Compound & Symmetry & System & lab value & Theory & Remark & Result \\
\hline
Co-Cu compound CoCu$_{4}$ & #84 & - & - & MACE-MPA-0 (machine-learned potential) & - & lowest Γ-point phonon frequency excluding acoustic modes (imaginary reported as negative) 113.9 cm^-1 \\
Al$_{3}$B$_{2}$Sb$_{5}$ & #119 & -4.5% biaxial strain in (001), no Poisson relaxation & - & sX-LDA & - & calculated bandgap energy 0.40 eV \\
ordered Hf$_{0.5}$Zr$_{0.5}$Si & #123 & uniaxial [100] strain of +1% & - & SCAN & - & density of states within about 0.2 eV of the Fermi energy 0.216 states/eV per atom; Fermi-surface average of v$_{F}$ 4.104 10⁵ m/s; total energy per atom referenced to zero strain 0.570 meV atom⁻¹; σ (uniaxial, tension positive) 0.840 GPa \\
MgMn$_{5}$Se$_{6}$ (magnesium manganese selenide) & #189 & - & - & DFT-PBEsol & - & density of states within about 0.4 eV of the Fermi energy 0.536 states/eV per atom; spin polarisation in the vicinity of the Fermi level -29.24 %; highest spin moment of any atom 4.114 Bohr magnetons \\
U-Au-Cu compound UAuCu$_{4}$ & #216 & uniaxial [001] strain of +2.4% & - & OFR2 & not the ground state & net magnetization 0.33 μ_B/atom \\
ZrSnTe$_{10}$ (zirconium tin telluride) & #38 & pressurized to 4 GPa & - & r²SCAN+rVV10 & - & cell parameter a 12.40 Å; b 3.995 Å; unit cell dimension c 14.67 Å; crystal density 6.787 g/cc; mean NN distance 2.946 Å; minimum first-shell distance around Te 2.880 Å \\
Mo2WGa3O12 & C2/m & - & - & DFT-PBEsol & - & volume 10.6 Å³ per atom \\
HfNb$_{5}$VN$_{7}$ (hafnium niobium vanadium nitride) & #107 & - & - & MACE-MPA-0 (machine-learned potential) & - & formation energy -1.09 eV atom⁻¹ \\
Ir-Rh-Ni-Al compound IrRhNi$_{2}$Al$_{4}$ & #166 & - & - & HISS+SOC & - & volume 12.5 Å³ per atom \\
Cs2PdNiH6 & P-3m1 & - & - & DFT-PBEsol & - & C$_{44}$ 4.83 GPa; ν (Hill average) 0.299; longitudinal sound speed in the polycrystalline material 3.075 km s⁻¹; v$_{t}$ (polycrystal) 1.646 km s⁻¹; θ$_{D}$ from elastic constants 216.0 K \\
Ca-La-Rh-Sn compound Ca$_{3}$LaRh$_{4}$Sn$_{8}$ & #8 & - & - & HISS & - & density of states within about 0.4 eV of the Fermi energy 0.277 states/eV per atom \\
In$_{4}$CdP$_{4}$S & #160 & (0001) in-plane biaxial strain of +1% & - & DFT-r2SCAN & - & hole conductivity effective mass (directional harmonic mean) 0.203 m0; total energy per atom referenced to zero strain 2.090 meV atom⁻¹; mean in-plane stress (negative in compression) 1.324 GPa \\
copper zinc germanium sulfide & #40 & (100) in-plane biaxial strain of -0.75% & - & DFT-PBEsol & - & density of states within about 0.4 eV of the Fermi energy 0.312 states/eV per atom; total energy per atom referenced to zero strain 0.655 meV atom⁻¹; mean in-plane stress (negative in compression) -0.671 GPa \\
La$_{2}$O$_{2}$Cl$_{5}$ & #65 & - & - & MACE-MPA-0 (machine-learned potential) & doubtful: it relaxed to a cell whose proportions differ from the given one's by over 8% & formation energy -1.90 eV atom⁻¹ \\
CsNa$_{2}$NbO$_{4}$ (cesium sodium niobium oxide) & #121 & - & - & DFT-HSE06 & - & conduction-band effective mass 0.61 m0 \\
rocksalt ytterbium arsenide & - & - & band gap = 0 eV (a metal, no gap) & DFT-PBEsol & 4f levels left out & calculated bandgap energy 0.00 eV \\